First-principles data

Task: estimate the AM05 result for ordered RhAsTe₀.₅Se₀.₅ in P2₁ (remark: doubtful: it includes the strain energy of another functional's geometry).
Answer: energy of mixing ΔE_mix (reference states: RhAsTe and RhAsSe, both in space group P213) 26.00 meV/atom